Simulation summary

Formula  System  Method  Result
gaseous SnF(NH2)⁻  doublet, anion of: amidofluorotin  ωB97X-D3(BJ)  Sn-F distance 2.051 Å; Sn-N distance 2.123 Å; F-Sn-N angle 96 degrees
gaseous SnF2(OH)⁻  singlet, anion of: difluoro(hydroxo)tin  ωB97X-D3(BJ)  Sn-F distance (center to ligand) 2.015 Å; Sn-O distance 2.033 Å; F-Sn-F angle 92 degrees; F-Sn-O angle 95 degrees